DFT results

Task: estimate the DFT-HSE06 result for a (001) film of AgCl (slab thickness of about 8 Å).
Answer: VBM depth below vacuum 6.26 eV

Q: What does SCAN+rVV10 give for the (100) surface of MnFe3Co (space group Imm2) (6.0 Å film)?
A: The calculated E<sub>gap</sub> is 0.00 eV.

Task: estimate the DFT-r2SCAN result for ordered Zr<sub>0.5</sub>Ti<sub>1.5</sub>B (space group Cm).
Answer: ΔE<sub>f</sub> -0.51 eV/atom

Q: What does DFT-HSE06 give for NiSr<sub>3</sub> (space group P6<sub>3</sub>22)?
A: The ΔE<sub>f</sub> is 0.00 eV/atom.

Task: estimate the DFT-PBEsol result for SrBaSi (space group F-43m).
Answer: lowest optical phonon frequency at Γ (imaginary shown as negative) 96.99 1/cm

Task: estimate the DFT-PBEsol result for Fe replacing Al in AlScO<sub>3</sub> perovskite (1/8 substitution).
Answer: energy of substitution 5.23 eV

Task: estimate the DFT-PBEsol result for ordered Ba<sub>0.5</sub>Sr<sub>0.5</sub>Ga<sub>2</sub>Te<sub>4</sub> (space group C222).
Answer: atomic volume 32.9 Å³ per atom

Task: estimate the DFT-r2SCAN result for a neutral He interstitial in IrPt3Sb8 (space group R-3) (24-atom cell).
Answer: maximum displacement of a host atom from its unrelaxed position 0.222 Å